## CaFeCoBi₂ [I4̄m2]
DFT (r2SCAN) results
density of states within about 0.2 eV of the Fermi energy: 0.546 states/eV per atom
spin polarisation of the electronic states near the Fermi level: -48.13 %
maximum site-projected spin moment: 2.946 Bohr magnetons

## LaIrP [I4₁md], ε_biax = -2.25% in the (110) plane
SCAN results
density of states within about 0.2 eV of the Fermi energy: 0.671 states/eV per atom

## FeSbAsS [P4/nmm]
DFT (PBEsol) results
density of states within about 0.2 eV of the Fermi energy: 0.619 states/eV per atom
spin polarisation of the electronic states near the Fermi level: -36.37 %
maximum site-projected spin moment: 2.217 Bohr magnetons

## ReMnAl₂Pb₂ [P4̄m2]
DFT (PBEsol) results
density of states within about 0.2 eV of the Fermi energy: 0.374 states/eV per atom
spin polarisation of the electronic states near the Fermi level: -32.56 %
maximum site-projected spin moment: 2.792 Bohr magnetons

## Fe₂CoPtNi₄ [Pmmm], +1.5% [100]/[010] shear strain
LAK results
density of states within about 0.2 eV of the Fermi energy: 0.325 states/eV per atom
spin polarisation of the electronic states near the Fermi level: -25.05 %
maximum site-projected spin moment: 3.212 Bohr magnetons

## alpha-zirconium [P6₃/mmc]
WC results
density of states within about 0.2 eV of the Fermi energy: 1.024 states/eV per atom

## Au₃Se₂ [P4̄2₁m]
LAK results
density of states within about 0.2 eV of the Fermi energy: 0.758 states/eV per atom

## AgAuSn8 [C222], on the lattice of NiAuSn8
DFT (PBEsol) results
density of states within about 0.2 eV of the Fermi energy: 0.434 states/eV per atom

## CdTe (cadmium telluride) [P6₃/mmc]
DFT (PBE) results
density of states within about 0.2 eV of the Fermi energy: 0.212 states/eV per atom
average band velocity magnitude at E_F: 4.737 10⁵ m/s

## ScHf₅ [P6̄2m], at 3 GPa
DFT (PBE) results
density of states within about 0.2 eV of the Fermi energy: 0.645 states/eV per atom

## WMoGe₂Si₂ [C2/m]
DFT (PBEsol) results
density of states within about 0.2 eV of the Fermi energy: 0.138 states/eV per atom

## Zr₄H₅ [P4̄2m]
DFT (PBE) results
density of states within about 0.2 eV of the Fermi energy: 0.484 states/eV per atom

## In₃NAs₂ [P3m1]
LAK results
density of states within about 0.2 eV of the Fermi energy: 0.092 states/eV per atom

## Pt₃Se₄Te₂ [C2/m], at 1.5 GPa
PBE+rVV10L results
remark: doubtful
density of states within about 0.2 eV of the Fermi energy: 0.310 states/eV per atom

## La₆AgIn [P6̄m2], lattice parameters set to Eu₆AgIn values
PBE+U results
density of states within about 0.2 eV of the Fermi energy: 1.280 states/eV per atom

## AgNiAsCl [R3m], ε_biax = +1.5% in the (0001) plane
PW91 results
density of states within about 0.2 eV of the Fermi energy: 0.690 states/eV per atom
average band velocity magnitude at E_F: 2.693 10⁵ m/s

## Ti3Ta2Cu5 [P3m1]
DFT (r2SCAN) results
density of states within about 0.2 eV of the Fermi energy: 0.931 states/eV per atom

## AgTlSe₂ [I4₁/amd]
vdW-DF-cx results
density of states within about 0.2 eV of the Fermi energy: 0.568 states/eV per atom

## Co2Ti2SiGe [P-6m2]
DFT (PBE) results
density of states within about 0.2 eV of the Fermi energy: 1.313 states/eV per atom
spin polarisation of the electronic states near the Fermi level: -51.12 %
maximum site-projected spin moment: 1.189 Bohr magnetons

## Nb₂W₃C₂N₃ [Pm], ε_biax = +3% in the (010) plane
TPSS results
density of states within about 0.2 eV of the Fermi energy: 0.165 states/eV per atom

## NbSeF2 [P4/mmm]
DFT (PBEsol) results
density of states within about 0.2 eV of the Fermi energy: 0.485 states/eV per atom
average band velocity magnitude at E_F: 4.949 10⁵ m/s
modulus of rigidity (Hill average): 42.70 GPa
E_Hill: 112.4 GPa
elastic constant C11: 246.7 GPa
elastic constant C12: 17.34 GPa

## NiSBr, sheet, uniaxial strain of +1.5% parallel to the shortest primitive vector
revPBE results
density of states within about 0.2 eV of the Fermi energy: 0.700 states/eV per atom
strain-induced change in total energy: 1.576 meV/atom
uniaxial stress (tension positive): 1.099 N/m

## IrInBi [F-43m]
PBE+SOC results
density of states within about 0.2 eV of the Fermi energy: 0.437 states/eV per atom
average band velocity magnitude at E_F: 6.179 10⁵ m/s

## TiSnSe₄ [P3̄m1], ε_biax = +1.5% in the (0001) plane
DFT (LDA) results
density of states within about 0.2 eV of the Fermi energy: 0.234 states/eV per atom
strain-induced change in total energy: 4.236 meV/atom
avg. in-plane stress (+ = tension): 1.937 GPa

## IrCu₂Al₃ [Cmmm]
DFT (PBE) results
density of states within about 0.2 eV of the Fermi energy: 0.248 states/eV per atom

## Fe₆Co [C2/m], ε_biax = +1.6% in the (001) plane
DFT (PBE) results
density of states within about 0.2 eV of the Fermi energy: 0.701 states/eV per atom
maximum site-projected spin moment: 2.505 Bohr magnetons
strain-induced change in total energy: 5.735 meV/atom
avg. in-plane stress (+ = tension): 5.395 GPa

## AlBNSb [Pmm2], at 1.5 GPa
r2SCAN+D4 results
density of states within about 0.2 eV of the Fermi energy: 0.219 states/eV per atom

## ReWS₃Se, sheet
DFT (r2SCAN) results
density of states within about 0.2 eV of the Fermi energy: 0.428 states/eV per atom

## Ta₆PtPd [P4/mmm]
DFT (r2SCAN) results
density of states within about 0.2 eV of the Fermi energy: 0.913 states/eV per atom

## Gd₂TiN₃ [Immm], ε_biax = +2% in the (100) plane
DFT (PBEsol) results
density of states within about 0.2 eV of the Fermi energy: 0.296 states/eV per atom
spin polarisation of the electronic states near the Fermi level: -28.62 %
maximum site-projected spin moment: 6.765 Bohr magnetons
strain-induced change in total energy: 11.91 meV/atom
avg. in-plane stress (+ = tension): 7.435 GPa

## NbNiAl2 [I-4m2], +2% uniaxial strain along [100], other dimensions held
DFT (PBE) results
density of states within about 0.2 eV of the Fermi energy: 0.875 states/eV per atom
average band velocity magnitude at E_F: 2.863 10⁵ m/s
strain-induced change in total energy: 2.955 meV/atom
uniaxial stress (+ tensile, − compressive): 3.471 GPa

## ordered YAl₂.₅In₀.₅ [I4/mmm]
DFT (LDA) results
density of states within about 0.2 eV of the Fermi energy: 0.380 states/eV per atom